Computed values

LDA gives the (110) surface of β1-NiZn [P4/mmm] (7.5 Å film) a work function Φ of 4.29 eV.

HSE06 predicts that rutile-type VF2 has a net magnetization of 1.00 μB per atom.

MACE-MPA-0 (machine-learned potential) gives Mo4Al2CN [P-3m1] an elastic stiffness constant C44 of 100.1 GPa.

PBE predicts that the (001) Ba2TiO4 surface [No. 139] (thickness t = 6.7 Å) has a surface energy σ of 0.34 J m⁻².